{"formula": "O vacancy with 2 added H atoms near the amorphous Al₂O₃/amorphous InGaZn₄O₇ interface", "case": "0.2 Å into the amorphous Al2O3 from interface 1", "xc": "hybrid DFT (HSE06)", "remark": "one site in one model; shallow levels aren't counted; the passivant doesn't stay bonded at the defect; a nearby site is lower; a lower state of another sort isn't counted; its depth differs with its charge", "most stable defect charge state with the Fermi energy at the amorphous InGaZn₄O₇ valence-band edge [e]": 4, "q(E_F = E_CBM), a-InGaZn₄O₇ [e]": 2}
{"formula": "substitutional N on an O site near the amorphous HfO₂/amorphous InGaZn₄O₇ interface", "case": "6.7 Å into the amorphous InGaZn4O7 from interface 1", "xc": "hybrid DFT (HSE06)", "remark": "one site in one model; shallow levels aren't counted; includes a wider rearrangement of the stack", "most stable defect charge state with the Fermi energy at the amorphous InGaZn₄O₇ valence-band edge [e]": 3, "q(E_F = E_CBM), a-InGaZn₄O₇ [e]": -1}